Crystal, Case, Method, Remark, ⁶⁷Zn quadrupolar coupling constant C_Q [MHz]
amorphous InGaZnO₄ quenched at 3 K/ps, "Zn atom (bonded to 4 O; 2.89 Å from the defect) at interstitial H (charge +1; as a hydroxyl; nearest metals Ga at 2.5 Å, Ga at 2.6 Å, In at 2.6 Å, In at 2.7 Å and In at 2.7 Å)", LAK on r2SCAN geometries, "such values missed their lab check; a learned potential made the glass; the sign means little, as η is near 1", -27.9
amorphous InZnO_x (In/Zn = 1/3), "Zn atom (bonded to 4 O; 3.93 Å from the defect) at an O vacancy holding one H (charge +1; as H on metal; the missing O was bonded to 3 In and 1 Zn; nearest metals Zn at 2.0 Å, In at 2.1 Å, In at 2.2 Å, In at 2.7 Å and Zn at 2.8 Å)", HSE06 on r2SCAN geometries, such values missed their lab check; a learned potential made the glass, -25.4